| formula | symmetry | measured | functional | result |
|---|---|---|---|---|
| monoclinic SrCaC4N4S4 | #5 | - | HSE | density 2.277 g/cm³; mean distance to the nearest neighbour 1.506 Å; lattice constant a 10.09 Å; lattice constant b 6.485 Å; lattice constant c 8.028 Å; β of the conventional cell 89.36 ° |
| PdIn | Pm-3m | a = 3.249 Å (B2) | r²SCAN | density 10.54 g/cm³; mean distance to the nearest neighbour 2.829 Å; lattice constant a 3.267 Å; shortest distance from Pd to another atom 2.829 Å |